Computed values

- Ta-W-Mo-Ru compound Ta$_{2}$W$_{2}$MoRu$_{5}$ in P2/m, neutral Ta monovacancy (VTa), 30-atom cell, from the pure elements: mBEEF (remark: doubtful: it includes the strain energy of another functional's geometry) defect formation enthalpy ΔH$_{f}$ 2.08 eV
- Nb$_{8}$AsP$_{7}$ in P1, neutral O at an interstitial site (O$_{\mathrm{i}}$), 32-atom cell, from the pure elements: HSE (remark: doubtful: it includes the strain energy of another functional's geometry) defect formation enthalpy ΔH$_{f}$ -1.34 eV
- tantalum platinum telluride (TaPtTe$_{5}$) in P2$_{1}$/m, neutral Ta self-interstitial (Ta$_{\mathrm{i}}$), 28-atom cell, from the pure elements: BEEF-vdW (remark: doubtful: it includes the strain energy of another functional's geometry) defect formation enthalpy ΔH$_{f}$ 2.49 eV
- Y-Ni-Ga compound YNi$_{4}$Ga$_{6}$ in P-6m2, neutral Ni monovacancy (VNi) (8-fold site), 33-atom cell, from the pure elements: MS-PBEl (remark: doubtful: it includes the strain energy of another functional's geometry) defect formation enthalpy ΔH$_{f}$ 1.33 eV
- indium gallium tin oxide (In$_{2}$Ga$_{2}$SnO$_{8}$) in C2/m, neutral antisite Sn on the In sublattice (SnIn), 39-atom cell, from the pure elements: HSE (remark: doubtful: it includes the strain energy of another functional's geometry) defect formation enthalpy ΔH$_{f}$ 1.33 eV
- ZrMoSeTe3 in P3m1, neutral Mo vacancy, 24-atom cell, from the pure elements: optB86b-vdW (remark: doubtful: it includes the strain energy of another functional's geometry) defect formation enthalpy ΔH$_{f}$ 2.95 eV
- Pt$_{5}$S$_{5}$Se$_{3}$Te$_{2}$ in P3m1, neutral antisite Se on the Te sublattice (SeTe) (site 2 of 2), 45-atom cell, from the pure elements: rev-vdW-DF2 (remark: doubtful: it includes the strain energy of another functional's geometry) defect formation enthalpy ΔH$_{f}$ -0.45 eV
- Mg-Y-Pd-Sn compound Mg$_{2}$YPd$_{4}$Sn in R-3m, neutral Mg monovacancy (VMg), 32-atom cell, from the pure elements: PET-OMAD-S (machine-learned potential) defect formation enthalpy ΔH$_{f}$ 1.77 eV
- Cs5F4Cl in C2/m, neutral H interstitial, 30-atom cell, from the pure elements: GGA-PBEsol (remark: doubtful: the cell's symmetry or starting geometry may have kept it from a lower structure) defect formation enthalpy ΔH$_{f}$ 2.92 eV
- Y-Sc-Rh compound YSc$_{2}$Rh$_{3}$ in P4/mmm, neutral Rh monovacancy (VRh) (13-fold site), 24-atom cell, from the pure elements: optPBE-vdW (remark: doubtful: it includes the strain energy of another functional's geometry) defect formation enthalpy ΔH$_{f}$ 2.10 eV
- V15Al in Pm-3m, neutral V vacancy (site 2 of 4), 32-atom cell, V-rich: HSE (remark: doubtful: it includes the strain energy of another functional's geometry) defect formation enthalpy ΔH$_{f}$ 2.32 eV
- scandium hafnium zirconium nitride (ScHfZr$_{2}$N$_{4}$) in P2/m, neutral C at an interstitial site (C$_{\mathrm{i}}$), 32-atom cell, from the pure elements: GGA-PBEsol defect formation enthalpy ΔH$_{f}$ 4.55 eV
- PH$_{4}$Br in P4/nmm, neutral H monovacancy (VH), 48-atom cell, from the pure elements: HSE06+D3(BJ) (remark: doubtful: it includes the strain energy of another functional's geometry) defect formation enthalpy ΔH$_{f}$ 1.71 eV
- TaAg$_{3}$SSe$_{3}$ in R3m, neutral S monovacancy (VS), 32-atom cell, from the pure elements: r²SCAN defect formation enthalpy ΔH$_{f}$ 2.58 eV
- Pt-Au compound PtAu$_{7}$ in Fm-3m, neutral Pt monovacancy (VPt), 32-atom cell, Au-rich: PET-OMAD-S (machine-learned potential) defect formation enthalpy ΔH$_{f}$ 0.91 eV
- CrW$_{2}$S$_{4}$Se$_{2}$ in P3m1, neutral Cr self-interstitial (Cr$_{\mathrm{i}}$), 36-atom cell, from the pure elements: rVV10 (remark: doubtful) defect formation enthalpy ΔH$_{f}$ 2.02 eV